Computed values

Cu (111)/MoC (10−11) (tungsten carbide type) interface
functional: r2SCAN+rVV10
ideal work of separation (W_sep): 3.19 J/m^2
W_adh (upper limit 2 × metal surface energy): 3.19 J/m^2
wetting angle: 44 degrees
equilibrium interface separation deq: 2.12 Å

Mo (110)/Ti2N (101) (anti-rutile type) interface
functional: r2SCAN+rVV10
ideal work of separation (W_sep): 3.77 J/m^2
W_adh (upper limit 2 × metal surface energy): 3.77 J/m^2
wetting angle: 83 degrees
equilibrium interface separation deq: 1.95 Å

F-43m YNiSb(110) on P-3m1 TiS2(0001)
functional: r2SCAN+rVV10
separation work: 1.30 J/m^2
d_min (film–substrate): 2.30 Å
interface dipole: -2.27 eV

CuPd (110)/MoO2 (−101) (tugarinovite type) interface
functional: r2SCAN+rVV10
ideal work of separation (W_sep): 1.33 J/m^2
W_adh (upper limit 2 × metal surface energy): 1.33 J/m^2
wetting angle: 109 degrees
equilibrium interface separation deq: 1.66 Å

PdSe2 (001)/Te (10-10) interface
functional: r2SCAN+rVV10
separation work: 0.38 J/m^2
d_min (film–substrate): 3.32 Å
interface dipole: 0.05 eV

R-3 Mo3Te4(01-12) on Pm-3m ThRh3(110)
functional: r2SCAN+rVV10
separation work: 2.06 J/m^2
d_min (film–substrate): 2.51 Å
work function of the film minus that of the substrate: 1.30 eV

Ba5Nb4O15 (0001)/AgLaOS (001) interface
functional: r2SCAN+rVV10
separation work: 1.15 J/m^2
d_min (film–substrate): 2.29 Å
interface dipole: -2.40 eV

Ti2GaC (0001)/AlP (110) interface
functional: r2SCAN+rVV10
remark: this method failed a lab check: work of separation
separation work: 3.18 J/m^2

ZrSi (010)/orthorhombic BaTiO3 (100) interface
functional: r2SCAN+rVV10
remark: this method failed a lab check: work of separation
separation work: 1.29 J/m^2

KrF2 (101)/ZnSe (110) interface
functional: r2SCAN+rVV10
separation work: 1.68 J/m^2
d_min (film–substrate): 1.85 Å
interface dipole: 1.68 eV

Cr3Si (100)/V3S (110) interface
functional: r2SCAN+rVV10
separation work: 4.20 J/m^2
d_min (film–substrate): 2.19 Å
work function of the film minus that of the substrate: 0.53 eV

NbC (100)/InGaO3 (10-10) interface
functional: r2SCAN+rVV10
remark: this method failed a lab check: work of separation
separation work: 1.29 J/m^2